First-principles data

When Pt<sub>2</sub>Co<sub>2</sub>Fe<sub>3</sub>Mn<sub>3</sub> (P4mm) is calculated with BEEF-vdW (remark: doubtful: it relaxed to a cell whose proportions differ from the given one's by over 8%), the density of electronic states g(E) within roughly 0.2 eV on either side of the Fermi level is 0.799 states/eV per atom, the spin polarisation near the Fermi level is -9.88 % and the max. atomic spin moment m<sub>s</sub> is 3.568 μ_B.
We ran vdW-DF2 on SnTa<sub>2</sub>S<sub>2</sub>Se<sub>4</sub> (P3m1) and found that its density of electronic states g(E) within roughly 0.2 eV on either side of the Fermi level is 0.687 states/eV per atom.
When AgCo4 (I4/m) (+3% biaxial strain in the (001) plane) is calculated with BLYP, the density of electronic states g(E) within roughly 0.2 eV on either side of the Fermi level is 0.995 states/eV per atom, the spin polarisation near the Fermi level is -70.19 % and the max. atomic spin moment m<sub>s</sub> is 1.622 μ_B.
When Fe<sub>2</sub>SrSe<sub>6</sub> (P-31m) (at 0.5 GPa) is calculated with DFT-HSE06 (remark: doubtful: the cell's symmetry or starting geometry may have kept it from a lower structure), the density of electronic states g(E) within roughly 0.2 eV on either side of the Fermi level is 0.196 states/eV per atom, the spin polarisation near the Fermi level is -35.75 % and the max. atomic spin moment m<sub>s</sub> is 2.630 μ_B.
When AuGaTe<sub>2</sub> (R-3m) is calculated with DFT-r2SCAN, the density of electronic states g(E) within roughly 0.2 eV on either side of the Fermi level is 0.472 states/eV per atom and the avg. Fermi velocity v<sub>F</sub> is 8.618 10⁵ m/s.
When AlNi<sub>6</sub>Ti (Pmm2) (on the lattice of TiCu6Al) is calculated with PBEsol+SOC, the density of electronic states g(E) within roughly 0.2 eV on either side of the Fermi level is 1.015 states/eV per atom.
When Sn2GePb (P-6m2) is calculated with DFT-PBEsol, the density of electronic states g(E) within roughly 0.2 eV on either side of the Fermi level is 0.194 states/eV per atom.
When Al<sub>5</sub>Ni<sub>2</sub>Hf (I4/mmm) is calculated with DFT-PBEsol, the density of electronic states g(E) within roughly 0.2 eV on either side of the Fermi level is 0.301 states/eV per atom.
We ran rev-vdW-DF2 on Ti<sub>2</sub>ZrSe<sub>6</sub> (C2/m) (+1% biaxial strain in the (001) plane) and found that its density of electronic states g(E) within roughly 0.2 eV on either side of the Fermi level is 0.232 states/eV per atom, its strain-induced change in total energy is 0.779 meV per atom and its average of the two in-plane principal stresses (tension taken as positive) is 0.574 GPa.
We ran DFT-r2SCAN on Al<sub>2</sub>PtHf<sub>6</sub> (P-62m) (+0.8% uniaxial strain along [1-100]) and found that its density of electronic states g(E) within roughly 0.2 eV on either side of the Fermi level is 0.734 states/eV per atom, its strain-induced change in total energy is 0.662 meV per atom and its σ (uniaxial, tension positive) is 1.318 GPa.
When MnPd (P4/mmm) (+3% biaxial strain in the (001) plane, other dimensions held) is calculated with DFT-PBEsol (remark: not the ground state), the density of electronic states g(E) within roughly 0.2 eV on either side of the Fermi level is 0.462 states/eV per atom, the avg. Fermi velocity v<sub>F</sub> is 5.806 10⁵ m/s, the spin polarisation near the Fermi level is -39.88 %, the max. atomic spin moment m<sub>s</sub> is 4.047 μ_B, the strain-induced change in total energy is 21.41 meV per atom and the average of the two in-plane principal stresses (tension taken as positive) is 7.561 GPa. When unstrained MnPd (CuAuI type, P4/mmm) is measured, the ordered moment is 4.4 μB (for Mn, 298 K, neutron diffraction).
We ran DFT-PBEsol on Pt<sub>6</sub>SiSb (P4/mmm) and found that its density of electronic states g(E) within roughly 0.2 eV on either side of the Fermi level is 0.650 states/eV per atom.
When Pt<sub>2</sub>SrP<sub>2</sub> (I4/mmm) is calculated with WC, the density of electronic states g(E) within roughly 0.2 eV on either side of the Fermi level is 0.388 states/eV per atom.
When Hf<sub>4</sub>C<sub>2</sub>AsSe (P-6m2) (-2.25% biaxial strain in the (0001) plane) is calculated with DFT-r2SCAN, the density of electronic states g(E) within roughly 0.2 eV on either side of the Fermi level is 0.274 states/eV per atom, the strain-induced change in total energy is 17.00 meV per atom and the average of the two in-plane principal stresses (tension taken as positive) is -7.737 GPa.
We ran DFT-r2SCAN on Rh<sub>8</sub>Ru (I4/mmm) (-2% biaxial strain in the (001) plane) and found that its density of electronic states g(E) within roughly 0.2 eV on either side of the Fermi level is 1.059 states/eV per atom, its strain-induced change in total energy is 18.33 meV per atom and its average of the two in-plane principal stresses (tension taken as positive) is -10.70 GPa.
When Sr4Al5Zn (Amm2) is calculated with DFT-PBEsol (remark: doubtful: it relaxed to a cell whose proportions differ from the given one's by over 8%), the density of electronic states g(E) within roughly 0.2 eV on either side of the Fermi level is 0.657 states/eV per atom.
When Cd<sub>3</sub>GeTe<sub>4</sub> (Pm-3m) is calculated with DFT-PBEsol, the density of electronic states g(E) within roughly 0.2 eV on either side of the Fermi level is 0.347 states/eV per atom, the Hill-averaged shear modulus G<sub>H</sub> is 25.92 GPa, the E<sub>VRH</sub> is 67.52 GPa, the elastic stiffness c11 is 109.4 GPa, the elastic stiffness c12 is 30.67 GPa and the elastic stiffness c44 is 19.48 GPa.
When PdSe (P63/mmc) is calculated with r2SCAN+rVV10, the density of electronic states g(E) within roughly 0.2 eV on either side of the Fermi level is 0.486 states/eV per atom and the structural energy difference relative to the R-3m form is -72.66 meV per atom.
When Ag8Cu (C2/m) (+3% biaxial strain in the (100) plane) is calculated with DFT-PBEsol, the density of electronic states g(E) within roughly 0.2 eV on either side of the Fermi level is 0.259 states/eV per atom, the strain-induced change in total energy is 16.02 meV per atom and the average of the two in-plane principal stresses (tension taken as positive) is 5.017 GPa.
When ScHfGa (P4/nmm) (on the lattice of ScHfSn) is calculated with v2-sregTM, the density of electronic states g(E) within roughly 0.2 eV on either side of the Fermi level is 0.884 states/eV per atom.
We ran DFT-HSE06 on PbFeHf<sub>2</sub> (Cmcm) and found that its density of electronic states g(E) within roughly 0.2 eV on either side of the Fermi level is 0.337 states/eV per atom, its spin polarisation near the Fermi level is -4.60 % and its max. atomic spin moment m<sub>s</sub> is 2.392 μ_B.
When SnTi<sub>2</sub>S<sub>3</sub>Se<sub>3</sub> (P3m1) (-1.5% uniaxial strain along [1-100]) is calculated with DFT (LDA), the density of electronic states g(E) within roughly 0.2 eV on either side of the Fermi level is 0.192 states/eV per atom.
We ran DFT-PBEsol on ZrHfSiSe<sub>6</sub> (P3m1) and found that its density of electronic states g(E) within roughly 0.2 eV on either side of the Fermi level is 0.446 states/eV per atom.
When GaPd<sub>3</sub> (P6<sub>3</sub>/mmc) (on the lattice of Pd3Al) is calculated with HISS, the density of electronic states g(E) within roughly 0.2 eV on either side of the Fermi level is 0.243 states/eV per atom.
We ran DFT-PBEsol on Cr<sub>2</sub>B<sub>3</sub> (Cmcm) (-1% uniaxial strain along [010]) and found that its density of electronic states g(E) within roughly 0.2 eV on either side of the Fermi level is 0.643 states/eV per atom, its strain-induced change in total energy is 1.460 meV per atom and its σ (uniaxial, tension positive) is -5.676 GPa.
We ran DFT-r2SCAN on Al<sub>2</sub>Li<sub>5</sub>Ca<sub>2</sub> (P4/mmm) (remark: doubtful) and found that its density of electronic states g(E) within roughly 0.2 eV on either side of the Fermi level is 0.478 states/eV per atom.
We ran DFT (LDA) on ZrMoN2 (P4/mmm) and found that its density of electronic states g(E) within roughly 0.2 eV on either side of the Fermi level is 0.639 states/eV per atom.
When Ni<sub>3</sub>Pt<sub>2</sub>Fe<sub>3</sub> (P-4m2) is calculated with DFT-PBEsol, the density of electronic states g(E) within roughly 0.2 eV on either side of the Fermi level is 0.981 states/eV per atom, the spin polarisation near the Fermi level is -53.23 % and the max. atomic spin moment m<sub>s</sub> is 2.796 μ_B.
When Fe<sub>2</sub>MnNb<sub>3</sub> (P4/mmm) is calculated with DFT (LDA), the density of electronic states g(E) within roughly 0.2 eV on either side of the Fermi level is 0.769 states/eV per atom, the spin polarisation near the Fermi level is 49.44 % and the max. atomic spin moment m<sub>s</sub> is 1.114 μ_B.
When ordered Ge<sub>0.5</sub>Si<sub>3.5</sub>C (Imm2) (+0.75% shear strain between [010] and [001]) is calculated with HSE12s, the density of electronic states g(E) within roughly 0.2 eV on either side of the Fermi level is 0.043 states/eV per atom, the strain-induced change in total energy is 0.315 meV per atom and the shear stress is 0.863 GPa.
We ran optB86b-vdW on Co<sub>5</sub>Hf (F-43m) and found that its density of electronic states g(E) within roughly 0.2 eV on either side of the Fermi level is 1.358 states/eV per atom, its spin polarisation near the Fermi level is -71.52 % and its max. atomic spin moment m<sub>s</sub> is 1.620 μ_B.
When AlRh<sub>4</sub>Nb (F-43m) is calculated with DFT-PBEsol, the density of electronic states g(E) within roughly 0.2 eV on either side of the Fermi level is 0.838 states/eV per atom, the Hill-averaged shear modulus G<sub>H</sub> is 79.02 GPa, the E<sub>VRH</sub> is 213.2 GPa, the elastic stiffness c11 is 323.3 GPa, the elastic stiffness c12 is 191.9 GPa and the elastic stiffness c44 is 89.40 GPa.